First-principles data

splitting of CH₃* into CH₂* and H* on the (110) face of molybdenum already carrying 5.3 CH₃ per square nanometer, 1.12 nm² cell; r2SCAN+rVV10//rev-vdW-DF2 (remark: the same calculation in rev-vdW-DF2 missed its lab check on clean surfaces' barriers; the layer rearranges into a higher form than its reference, and a lower one may exist); reverse reaction barrier with respect to separately adsorbed products 1.17 eV